Calculated properties

bare Ru(0001) versus amorphous HfO2 with 6.7 OH per nm², initial uptake of dichlorobis(cyclopentadienyl)hafnium after the inhibitor acetylacetone (enol) (100 Pa; a layer with a one-molecule gap in each cell wherever it stays), precursor at 10 Pa | transition-state theory on r2SCAN+rVV10 (no better than guessing on published processes) (remark: this method missed its lab check on sticking probabilities; first steps on ideal surfaces, not a film's selectivity; one patch of a glass that a learned potential made; the limits are for a further step that takes 1 s or no time; this approach missed its lab check on selectivity; uptake on HfO2 may be too low; uptake on Ru(0001) is rough) | lower limit of log10 of the uptake-rate ratio Ru(0001)/HfO2 at 150 °C 11.1 | lower limit of log10 of the uptake-rate ratio Ru(0001)/HfO2 at 250 °C 8.8 | lower limit of log10 of the uptake-rate ratio Ru(0001)/HfO2 at 350 °C 7.2 | upper end of the range of log10(rate on Ru(0001) / rate on HfO2) for uptake at 150 °C 17.0 | upper end of the range of log10(rate on Ru(0001) / rate on HfO2) for uptake at 250 °C 17.4 | upper end of the range of log10(rate on Ru(0001) / rate on HfO2) for uptake at 350 °C 16.8